Computed values

Formula, System, Theory, Remark, Electronic density of states near the Fermi level (within about 0.4 eV) [states/eV per atom]
covellite copper(II) sulfide, "Br-for-S substitution (4-fold site), 16.7% Br", PBE+D3, doubtful, 0.573